Calculated properties

Compound, Space group, System, Method, Result
Al4GeC4, P63mc, -, r2SCAN, formation enthalpy -0.05 eV atom⁻¹
Ac2Ge2O7, #14, -, HSE06, calculated minimum direct energy gap 5.43 eV; calculated band gap with SOC 5.31 eV
BeN4P2, #11, -, r2SCAN, volume per atom 9.4 Å³ per atom
double perovskite Ba2ScTaO6, Fm-3m, -, r2SCAN, formation enthalpy -3.50 eV atom⁻¹
ordered Tl2SiTe2.5Se0.5, #2, -, r²SCAN+rVV10, shear modulus of elasticity 12 GPa; modulus of elasticity 31 GPa
BaVO3, P63/mmc, -, PBEsol, shear modulus of elasticity 72 GPa; modulus of elasticity 182 GPa
GaInP4SnZn, #82, -, HSE06+D3, calculated minimum direct energy gap 1.68 eV
Al2BiInSb2, #115, (116) surface, r²SCAN+rVV10, E_vac − E_VBM 4.79 eV
TiSiSe, P4/nmm, -, HSE06, calculated band-gap energy 0.00 eV
Ge3La2Zn6, #189, -, r2SCAN, shear modulus of elasticity 57 GPa; modulus of elasticity 139 GPa
Mg6SeS5, C2/m, -, HSE06, calculated band-gap energy 3.54 eV
LiAlSiTe4, I-4, -, HSE06, calculated minimum direct energy gap 2.64 eV